Computed values

CuCoNiSn2 (space group P3m1)
functional: MACE-MPA-0 (machine-learned potential)
cell volume per atom: 16.0 Å³ per atom

ThCuPO (space group P4/nmm), -2% (110) biaxial strain
functional: DFT (r2SCAN)
electronic DOS in a window of about ±0.2 eV centered on the Fermi energy: 0.035 states/eV per atom
energy difference ΔE with respect to the unstrained lattice: 10.30 meV atom⁻¹
avg. in-plane stress (+ = tension): -5.219 GPa

InAl2GaP3Sb (space group Pm)
functional: PET-OMat-S (machine-learned potential)
cell volume per atom: 24.4 Å³ per atom

Mg2CoAs2O8 (space group P-1)
functional: DFT (PBEsol)
magnetization M: 0.23 μB per atom

AlGa3Te3Se (space group Cm), +1% (001) biaxial strain, out-of-plane dimension fixed
functional: SOGGA11
computed energy band gap: 0.85 eV

CaTiF6 (space group Fm-3m), +1% (001) biaxial strain
functional: DFT (r2SCAN)
energy difference ΔE with respect to the unstrained lattice: 1.252 meV atom⁻¹
avg. in-plane stress (+ = tension): 1.677 GPa

Ta4RuAu (space group P4/mmm)
functional: DFT (PBEsol)
cell volume per atom: 17.0 Å³ per atom

CaPdSnGe (space group R3m), on the lattice of CaPdGaGe
functional: DFT (r2SCAN)
mean distance to the closest neighbouring atom: 2.648 Å
mean distance d_avg of the 3 nearest atoms from the Sn site: 2.556 Å